Task: estimate the SevenNet-0 (machine-learned potential) result for a (010) slab of monoclinic La2MnNiO6 (10.8 Å thin film).
Answer: γ_surf 1.04 J/m2

Q: What does r2SCAN meta-GGA give for a (100) slab of WRh3 [Pmmn, no. 59] (4.3 Å thin film)?
A: The γ_surf is 2.55 J/m2.

Q: What does r2SCAN meta-GGA give for a (110) slab of Cu2CdSiS2Te2 [Fmm2, no. 42] (14.4 Å thin film)?
A: The γ_surf is 0.42 J/m2.

Task: estimate the r2SCAN meta-GGA result for a (101) slab of ThCr2Si2-type BaRh2As2 (3.8 Å thin film).
Answer: γ_surf 1.00 J/m2

Q: What does DFT (PBEsol) give for a (010) slab of baddeleyite-type titanium dioxide (7.3 Å thin film)?
A: The γ_surf is 1.96 J/m2.
As measured, TiO2 (rutile, P42/mnm) has a mean surface energy of 2.2 J/m² (surface enthalpy).

Task: estimate the r2SCAN+SOC result for a (010) slab of zirconium ditelluride (ZrTe2) [C2/m, no. 12] (7.7 Å thin film) (remark: doubtful: it includes the strain energy of another functional's geometry).
Answer: γ_surf 0.82 J/m2

Task: estimate the DFT (PBEsol) result for the (110) surface of Nb2Al3 [C2/m] (9.7 Å film).
Answer: γ_surf 2.40 J/m2

Q: What does HISS+SOC give for a (110) slab of In2PBi [I-42d, no. 122] (8.9 Å thin film) (remark: doubtful: it includes the strain energy of another functional's geometry)?
A: The γ_surf is 0.48 J/m2.